Within DFT (r2SCAN), HfZrV4 (F-43m) (1 + 1 superlattice) is found to have a mean atomic volume of 16 Å3/atom.
YbTlSSe (R3m) was studied in DFT (PBEsol) (remark: doubtful), where its heat of formation equals -1.2 eV per atom.
BaSrO₄ (P4/mmm) (1 + 1 superlattice) was studied in DFT (PBEsol), where its mean atomic volume equals 15 Å3/atom.
Within r2SCAN+rVV10, a 2D slab of InSe (indium(II) selenide) (two layers, turned 180°, Se over Se) is found to have a VBM depth below vacuum of 6.0 eV.
Within DFT (r2SCAN), a 2D slab of BiSbSe₃ (two layers, turned 180°, Se over Bi) (remark: doubtful) is found to have an electron affinity of 5.0 eV.
Within rev-vdW-DF2, a sheet of C (two layers, parallel, C over a hollow) (remark: doubtful) is found to have a vacuum work function of 4.5 eV.
Within DFT (PBEsol), Pb₄MnFeSe₄Te₂ (P3m1) (2 + 2 superlattice) is found to have a mean atomic volume of 26 Å3/atom.
A 2D slab of CoO₂ (cobalt(IV) oxide) was studied in r2SCAN+D3(BJ), where its vacuum work function equals 8.1 eV.
Within DFT (PBEsol), RbNaLi2Se4 (P-3m1) (2 + 2 superlattice) is found to have an electron effective mass of 0.53 m₀.
Within DFT (PBEsol), InAlGaN₃ (Pmm2) (2 + 2 superlattice) is found to have a harmonic mean of the directional hole effective masses of 0.372 m₀.
A sheet of Bi2Se3 (two layers, parallel, Se over Se) was studied in PBE+D3, where its computed direct band gap equals 0.793 eV.
ZrSiN2O (Cc) was studied in SevenNet-l3i5 (machine-learned potential), where its heat of formation equals -1.8 eV per atom.